{"formula": "Mo-Pt compound MoPt", "sg": "Pmma", "case": "-0.8% biaxial strain parallel to (010)", "xc": "SevenNet-l3i5 (machine-learned potential)", "lowest q = 0 optical phonon frequency ν_opt (minus sign if imaginary) [cm⁻¹]": 51.03}